Calculations on an Al substitutional on Ti in anatase TiO₂ (I4₁/amd, No. 141) (energetically preferred configuration in each charge state) with DFT-HSE06 (remark: an unsure charge correction; not checked against measurements) yield a hydrostatic strain-induced shift in formation energy for charge state q = -1 at ΔV/V = +1.5%, with EF at the valence band maximum of 62 meV, a ΔE_form (+2% biaxial strain, (001) plane, q = -1, EF at VBM) of -38 meV and a change in defect formation energy at +1% strain under uniaxial stress along [100], charge state -1, Fermi level at the VBM of -5 meV.
Calculations on a N substitutional on O paired with a N substitutional on O in bixbyite In₂O₃ (Ia3̄, No. 206) (energetically preferred configuration in each charge state) with DFT-HSE06 (remark: the supercell may bias an open shell's anisotropy; a charge isn't stable at this strain; not checked against measurements) yield a hydrostatic strain-induced shift in formation energy for charge state q = +1 at ΔV/V = +1.5%, with EF at the valence band maximum of -63 meV and a ΔEf at +2% biaxial strain in the (001) plane, lowest-energy defect orientation, q = +1, EF = E_VBM of -194 meV.
With DFT-HSE06, we obtain for a N substitutional on O paired with a Si substitutional on Hf in monoclinic HfO₂ (P2₁/c, No. 14) (energetically preferred configuration in each charge state) (remark: the supercell may bias an open shell's anisotropy; not checked against measurements) a hydrostatic strain-induced shift in formation energy for charge state q = +2 at ΔV/V = +1.5%, with EF at the valence band maximum of -76 meV, a ΔE_form (-2% biaxial strain, (001) plane, q = +2, EF at VBM) of -262 meV and a change in defect formation energy at -1% strain under uniaxial stress along [100], charge state +2, Fermi level at the VBM of -68 meV.
With DFT-HSE06, we obtain for a substitutional N atom paired with an interstitial F atom in c-Si (energetically preferred configuration in each charge state) (remark: it may have changed its form) a ΔEf (q = 0) at a hydrostatic volume change ΔV/V0 = +1.5% of 84 meV, a formation energy relative to the unstrained crystal at -2% biaxial strain in the (001) plane, most stable orientation, defect charge 0 of -264 meV, a formation energy relative to the unstrained crystal at +2% biaxial strain in the (001) plane, most stable orientation, defect charge 0 of 70 meV and a formation enthalpy change of the defect in charge state 0 with uniaxial loading along [110] to +1% strain, preferred orientation of -101 meV.
With DFT-HSE06, we obtain for F on C's site next to a vacancy of C in 4H-SiC (P63mc) (in its lowest form at each charge) (remark: not checked against measurements) a ΔEf (q = 0) at a hydrostatic volume change ΔV/V0 = +1.5% of -90 meV, a change in defect formation energy at +2% biaxial strain in the (001) plane for charge state 0 of -245 meV and a formation enthalpy change of the defect in charge state 0 with uniaxial loading along [100] to +1% strain, preferred orientation of -138 meV.
Calculations on a Si substitutional on B in c-BN (energetically preferred configuration in each charge state) with DFT-HSE06 (remark: not checked against measurements) yield a hydrostatic strain-induced shift in formation energy for charge state q = -1 at ΔV/V = +1.5%, with EF at the valence band maximum of -389 meV, a ΔE_form (-1% strain, uniaxial stress ∥ [110], q = -1, EF at VBM, most stable orientation) of 78 meV and a ΔE_form (+1% strain, uniaxial stress ∥ [110], q = -1, EF at VBM, most stable orientation) of -327 meV.
Calculations on an As-on-Ga antisite defect in CuAu-type InGaAs₂ (ordered alloy, ground-state structure in each charge state) with DFT-HSE06 (remark: a charge isn't stable at this strain; not checked against measurements) yield a ΔEf (q = 0) at a hydrostatic volume change ΔV/V0 = +1.5% of -69 meV and a change in defect formation energy at +2% biaxial strain in the (001) plane for charge state 0 of -142 meV.
With DFT-HSE06, we obtain for Li on Zn's site next to W on In's site in InGaZnO4 (P2/m) (with its cations ordered, in its lowest form at each charge) (remark: the supercell may bias an open shell's anisotropy; a charge isn't stable at this strain; not checked against measurements) a ΔEf (q = 0) at a hydrostatic volume change ΔV/V0 = +1.5% of 73 meV and a change in defect formation energy at +2% biaxial strain in the (001) plane for charge state 0 of 91 meV.
With DFT-HSE06, we obtain for a substitutional N atom paired with an interstitial H atom in diamond-cubic Ge (energetically preferred configuration in each charge state) (remark: unreliable, as a carrier is only weakly bound; a charge isn't stable at this strain) a hydrostatic strain-induced shift in formation energy for charge state q = -1 at ΔV/V = +1.5%, with EF at the valence band maximum of 32 meV, a ΔEf at +2% biaxial strain in the (001) plane, lowest-energy defect orientation, q = -1, EF = E_VBM of -164 meV, a ΔE_form (-1% strain, uniaxial stress ∥ [110], q = -1, EF at VBM, most stable orientation) of -136 meV and a ΔE_form (+1% strain, uniaxial stress ∥ [110], q = -1, EF at VBM, most stable orientation) of -75 meV.
With DFT-HSE06, we obtain for a vacancy of O next to a vacancy of O in rutile GeO2 (P42/mnm) (in its lowest form at each charge) (remark: the supercell may bias an open shell's anisotropy; not checked against measurements) a hydrostatic strain-induced shift in formation energy for charge state q = +1 at ΔV/V = +1.5%, with EF at the valence band maximum of -165 meV, a ΔE_form (+2% biaxial strain, (001) plane, q = +1, EF at VBM) of -570 meV and a change in defect formation energy at +1% strain under uniaxial stress along [100], charge state +1, Fermi level at the VBM of -80 meV.